DFT results

transition-state theory on r2SCAN+rVV10 gives the reaction N-H* + Ru(cymene)(chd) → N-Ru(cymene)(chd·H)* (Ru(cymene)(chd) = (1,3-cyclohexadiene)(p-cymene)ruthenium) at a full inhibitor layer of acetylacetone (enol) (bound by Hacac + NH2* → C5H7O2* + NH3; 3.4 per nm²) on amorphous Si3N4 surface with 4.3 NH2 nm⁻² and 4.3 NH nm⁻² (supercell area 1.16 nm², p_gas = 10 Pa) (remark: not checked against measurements; from a constrained structure, not a true saddle; its edge-sharing tetrahedra may be unusually reactive; one patch of a glass that a learned potential made; the slab has a lower form; with estimated vibrations) a log10 of the prefactor of the reaction from the adsorbed state in s⁻¹ (250 °C) of 14.2 and a log10 of the rate constant of the reaction from the adsorbed state in s⁻¹ (250 °C) of -42.0.

transition-state theory on r2SCAN+rVV10 gives the reaction HfCp2Me2 → Hf(C5H5)2Me* + Me* (HfCp2Me2 = bis(cyclopentadienyl)dimethylhafnium) at a full inhibitor layer of bis(dimethylamino)dimethylsilane (bound by SiMe2(NMe2)2 → SiC4H12N* + C2H6N*; 1.3 per nm²) on clean W(110) (supercell area 1.48 nm², p_gas = 10 Pa) (remark: not checked against measurements; an unconfirmed saddle; the inhibitors move aside, over an unknown barrier; with estimated vibrations) a log10 of the prefactor of the reaction from the adsorbed state in s⁻¹ (250 °C) of 10.0 and a log10 of the rate constant of the reaction from the adsorbed state in s⁻¹ (250 °C) of -9.2.

transition-state theory on r2SCAN+rVV10 predicts that the reaction Ru(C5H5)* + H2 → RuH(C5H5)* + H* (with that H on an atom that held the fragment) on methylated amorphous SiO2 (a model of SiOCH), with 2.8 Si-CH3 and 1.4 OH per nm², carrying the product of O-H* + RuCp2 → O-Ru(C5H5)* + CpH (supercell area 1.45 nm², p_gas = 10 Pa) (remark: not checked against measurements; one patch of a glass that a learned potential made; the slab may have a lower form) has a log10 of the prefactor of the reaction from the adsorbed state in s⁻¹ (250 °C) of 13.1 and a log10 of the rate constant of the reaction from the adsorbed state in s⁻¹ (250 °C) of 4.3.

transition-state theory on r2SCAN+rVV10 predicts that the reaction O-[C3H9Si]* + Hf(NMe2)4 → O-Hf(NMe2)3* + [C3H9Si]NMe2 (Hf(NMe2)4 = tetrakis(dimethylamido)hafnium) at a full inhibitor layer of hexamethyldisilazane (bound by SiMe3(NHSiMe3) + H* → SiC3H9* + SiC3H11N; 2.5 per nm²), less one molecule per cell, on amorphous HfO2 surface bearing 6.7 OH groups per nm² (supercell area 1.19 nm², p_gas = 10 Pa) (remark: not checked against measurements; from a constrained structure, not a true saddle; one patch of a glass that a learned potential made; other bonds change too; with estimated vibrations) has a log10 of the prefactor of the reaction from the adsorbed state in s⁻¹ (250 °C) of 7.5 and a log10 of the rate constant of the reaction from the adsorbed state in s⁻¹ (250 °C) of -1.2.

transition-state theory on r2SCAN+rVV10 gives the reaction [C2H3O2]* + MoO2Cl2 → Cl* + [C2H3O2]MoO2Cl* at a full inhibitor layer of acetic acid (bound by AcOH + OH* → C2H3O2* + H2O; 5.7 per nm²), less one molecule per cell, on native oxide of Co metal (wurtzite CoO(0001) model, 5.7 bridging OH groups per nm²) (supercell area 1.40 nm², p_gas = 10 Pa) (remark: not checked against measurements; from a constrained structure, not a true saddle; with estimated vibrations) a log10 of the prefactor of the reaction from the adsorbed state in s⁻¹ (400 °C) of 13.2 and a log10 of the rate constant of the reaction from the adsorbed state in s⁻¹ (400 °C) of 3.5.

transition-state theory on r2SCAN+rVV10 gives the reaction O-[C4H12NSi]* + MoO2Cl2 → O-MoOCl2(O[C4H12NSi])* at a full inhibitor layer of bis(dimethylamino)dimethylsilane (bound by SiMe2(NMe2)2 + H* → SiC4H12N* + C2H7N; 2.0 per nm²), less one molecule per cell, on amorphous TiO2 surface bearing 4.1 OH groups per nm² (supercell area 1.46 nm², p_gas = 10 Pa) (remark: not checked against measurements; one patch of a glass that a learned potential made; with estimated vibrations) a log10 of the prefactor of the reaction from the adsorbed state in s⁻¹ (400 °C) of 12.0 and a log10 of the rate constant of the reaction from the adsorbed state in s⁻¹ (400 °C) of 4.6.

transition-state theory on r2SCAN+rVV10 gives the reaction Hacac → acac* + H* (by O-H scission; Hacac = acetylacetone (enol)) on clean Ru(0001) (supercell area 1.01 nm², p_gas = 10 Pa) (remark: this method missed its lab check on sticking probabilities; with estimated vibrations) a log10 of the prefactor of the reaction from the adsorbed state in s⁻¹ (250 °C) of 13.0 and a log10 of the rate constant of the reaction from the adsorbed state in s⁻¹ (250 °C) of 3.7.

transition-state theory on r2SCAN+rVV10 predicts that the reaction [C5H4N]* + Mo(cht)(CO)3 → [C5H4N]Mo(cht)(CO)2* + CO (Mo(cht)(CO)3 = tricarbonyl(cycloheptatriene)molybdenum) at a full inhibitor layer of pyridine (bound by pyridine → C5H4N* + ½ H2; 4.6 per nm²) on clean Mo(110) (supercell area 1.54 nm², p_gas = 10 Pa) (remark: not checked against measurements; a higher saddle may lie on the way; from a constrained structure, not a true saddle; with estimated vibrations) has a log10 of the prefactor of the reaction from the adsorbed state in s⁻¹ (250 °C) of 10.3 and a log10 of the rate constant of the reaction from the adsorbed state in s⁻¹ (250 °C) of -29.8.

transition-state theory on r2SCAN+rVV10 gives the reaction [C5H7O2]* + MoCl5 → Cl* + [C5H7O2]MoCl4* at a full inhibitor layer of acetylacetone (enol) (bound by Hacac → C5H7O2* + ½ H2; 3.4 per nm²) on bare TiN(100) (1.78 nm² cell, gas at 10 Pa) (remark: not checked against measurements; each molecule is taken to wait as the bound ion; from a constrained structure, not a true saddle; the adsorbed precursor is ionized, so this holds only at about one per cell; with estimated vibrations) a log10 of the prefactor of the reaction from the adsorbed state in s⁻¹ (400 °C) of 10.8 and a log10 of the rate constant of the reaction from the adsorbed state in s⁻¹ (400 °C) of -6.1.

transition-state theory on r2SCAN+rVV10 predicts that the reaction O-H* + AlMe2(OiPr) → O-AlMe2* + iPrOH (AlMe2(OiPr) = isopropoxodimethylaluminium) at a full inhibitor layer of bis(dimethylamino)dimethylsilane (bound by SiMe2(NMe2)2 + H* → SiC4H12N* + C2H7N; 1.8 per nm²), less one molecule per cell, on amorphous Al2O3 with 7.2 OH per nm² (1.11 nm² cell, gas at 10 Pa) (remark: not checked against measurements; one patch of a glass that a learned potential made; the slab has a lower form; with estimated vibrations) has a log10 of the prefactor of the reaction from the adsorbed state in s⁻¹ (250 °C) of 13.9 and a log10 of the rate constant of the reaction from the adsorbed state in s⁻¹ (250 °C) of 6.1.

transition-state theory on r2SCAN+rVV10 gives the reaction [C6H5N]H* + Hf(NMe2)4 → [C6H5N]Hf(NMe2)3* + HNMe2 (Hf(NMe2)4 = tetrakis(dimethylamido)hafnium) at a full inhibitor layer of aniline (bound by aniline + OH* → C6H6N* + H2O; 2.3 per nm²), less one molecule per cell, on monoclinic ZrO2(-111), hydroxylated (4.5 bridging OH per nm²) (supercell area 1.33 nm², p_gas = 10 Pa) (remark: not checked against measurements; from a constrained structure, not a true saddle; the top may be a constrained point on the way into the layer; with estimated vibrations) a log10 of the prefactor of the reaction from the adsorbed state in s⁻¹ (250 °C) of 7.4 and a log10 of the rate constant of the reaction from the adsorbed state in s⁻¹ (250 °C) of 5.5.

transition-state theory on r2SCAN+rVV10 gives the reaction N-H* + Ru(chd)(CO)3 → N-Ru(CO)3(chd·H)* (with further changes of bonds; Ru(chd)(CO)3 = tricarbonyl(1,3-cyclohexadiene)ruthenium) on AlN(0001) with 75% of the surface Al atoms bearing NH2 and 25% bearing NH3 (supercell area 1.00 nm², p_gas = 10 Pa) (remark: this method missed its lab check on sticking probabilities; the polar slab has an unscreened field; with estimated vibrations) a log10 of the prefactor of the reaction from the adsorbed state in s⁻¹ (250 °C) of 13.6 and a log10 of the rate constant of the reaction from the adsorbed state in s⁻¹ (250 °C) of -10.9.

transition-state theory on r2SCAN+rVV10 predicts that the reaction Ru(EtCp)2 → C14H17Ru* + H* (by C-H scission; Ru(EtCp)2 = bis(ethylcyclopentadienyl)ruthenium) at a full inhibitor layer of (dimethylamino)trimethylsilane (bound by SiMe3(NMe2) → SiC5H14N* + ½ H2; 2.0 per nm²), less one molecule per cell, on clean Co(0001) (supercell area 1.47 nm², p_gas = 10 Pa) (remark: not checked against measurements; the top may be a constrained point on the way into the layer; with estimated vibrations) has a log10 of the prefactor of the reaction from the adsorbed state in s⁻¹ (250 °C) of 13.1 and a log10 of the rate constant of the reaction from the adsorbed state in s⁻¹ (250 °C) of 3.3.

transition-state theory on r2SCAN+rVV10 gives the reaction O-H* + MoO2Cl2 → O-MoO2Cl* + HCl at a full inhibitor layer of ethanol (bound by EtOH + OH* → C2H5O* + H2O; 4.7 per nm²), less one molecule per cell, on amorphous Ta2O5 surface bearing 4.7 OH groups per nm² (supercell area 1.27 nm², p_gas = 10 Pa) (remark: not checked against measurements; from a constrained structure, not a true saddle; one patch of a glass that a learned potential made; the products lie above the transition state; the slab has a lower form; with estimated vibrations) a log10 of the prefactor of the reaction from the adsorbed state in s⁻¹ (400 °C) of 13.2 and a log10 of the rate constant of the reaction from the adsorbed state in s⁻¹ (400 °C) of 9.6.

transition-state theory on r2SCAN+rVV10 predicts that the reaction O-H* + MoCl5 → O-MoCl4* + HCl at a full inhibitor layer of ethanol (bound by EtOH + OH* → C2H5O* + H2O; 5.6 per nm²), less one molecule per cell, on native copper oxide modeled as Cu2O(100) with 5.6 bridging OH nm⁻² (supercell area 1.43 nm², p_gas = 10 Pa) (remark: not checked against measurements; an unconfirmed saddle; with estimated vibrations) has a log10 of the prefactor of the reaction from the adsorbed state in s⁻¹ (400 °C) of 13.2 and a log10 of the rate constant of the reaction from the adsorbed state in s⁻¹ (400 °C) of 6.3.

transition-state theory on r2SCAN+rVV10 predicts that the reaction [C8H17S]* + HfCl4 → Cl* + [C8H17S]HfCl3 at a full inhibitor layer of 1-octanethiol (bound by OctSH → C8H17S* + ½ H2; 6.1 per nm²) on clean Cu(111) (supercell area 1.48 nm², p_gas = 10 Pa) (remark: not checked against measurements; from a constrained structure, not a true saddle; with estimated vibrations) has a log10 of the prefactor of the reaction from the adsorbed state in s⁻¹ (250 °C) of 12.7 and a log10 of the rate constant of the reaction from the adsorbed state in s⁻¹ (250 °C) of -23.1.